## Ge(NH2)2F2 (C2/m), element: N, hole: whole
r2SCAN, with a whole hole results
N K-edge energy at the first inflection point (full core hole): 401.4 eV
position of the first N K-edge XANES peak (full core hole): 401.9 eV
absorption cross-section at the first N K-edge peak with a full core hole: 1.721 Mb
position of the nitrogen K-edge absorption maximum in the full core-hole (FCH) approximation: 404.1 eV